Simulation summary

Compound, Case, Theory, Remark, Switching barrier [meV per formula unit], "Energy of the reversed state relative to the start, with the dopants left in place [meV per formula unit]", Spontaneous polarization (half the charge switched along c) [μC/cm²]
polar orthorhombic (Pca21) Hf0.5Zr0.5O2 with Ce on 12.5% of the cation sites, "(001) film at +2% biaxial strain, one quasi-random Hf14Zr14Ce4O64 cell, uniform polarization reversal with oxygen crossing the cation planes, through Pbcm", LDA, not checked against measurements, 142.7, 0.0, 71.9